Simulation summary

According to DFT (PBEsol), NbCo2Al [P4/mmm] has a density of states within about 0.2 eV of the Fermi energy of 0.862 states/eV per atom, a Fermi velocity averaged over the Fermi surface of 2.536 10⁵ m/s, a spin polarization near the Fermi level of -2.17 %, an elastic stiffness coefficient c<sub>11</sub> of 316.7 GPa, an elastic stiffness coefficient c<sub>12</sub> of 117.6 GPa and an elastic stiffness coefficient c<sub>13</sub> of 163.9 GPa.
According to r2SCAN meta-GGA, orthorhombic SbB<sub>3</sub>N<sub>4</sub> [Pmm2] has a density of states within about 0.2 eV of the Fermi energy of 0.202 states/eV per atom.
At the DFT (PBEsol) level, trigonal ordered Hf<sub>0.5</sub>Zr<sub>0.5</sub>N [P-3m1] (remark: doubtful) shows a density of states within about 0.2 eV of the Fermi energy of 0.289 states/eV per atom.
Measurements on Fe0.5Ni0.5 (alloy, Fm-3m) find an ordered moment of 2.6 μB (for Fe, neutron diffraction and magnetometry). According to DFT (PBE), tetrataenite (NiFe) (input structure: Cmmm, No. 65) has a density of states within about 0.2 eV of the Fermi energy of 0.620 states/eV per atom, a Fermi velocity averaged over the Fermi surface of 4.559 10⁵ m/s, a spin polarization near the Fermi level of -28.96 % and a maximum spin magnetic moment on a single atom of 2.564 μB.
According to DFT (PBEsol), cubic Mn<sub>6</sub>MgInC<sub>2</sub> [Fm-3m] ((111)-layered antiferromagnetic order) has a density of states within about 0.2 eV of the Fermi energy of 0.971 states/eV per atom, a spin polarization near the Fermi level of 0.95 %, a maximum spin magnetic moment on a single atom of 1.814 μB and an energy difference ΔE with respect to the ferromagnetically initialised state of 17.50 meV per Mn atom.
At the LAK level, hexagonal TaHfSe<sub>4</sub> [P-6m2] shows a density of states within about 0.2 eV of the Fermi energy of 0.400 states/eV per atom.
At the DFT (PBE) level, rocksalt aluminium antimonide shows a density of states within about 0.2 eV of the Fermi energy of 0.588 states/eV per atom and a Fermi velocity averaged over the Fermi surface of 8.799 10⁵ m/s.
At the DFT (PBEsol) level, orthorhombic Ba<sub>2</sub>RuNbO<sub>6</sub> [Pmmm] (remark: doubtful) shows a density of states within about 0.2 eV of the Fermi energy of 0.328 states/eV per atom, a spin polarization near the Fermi level of -18.43 % and a maximum spin magnetic moment on a single atom of 0.704 μB.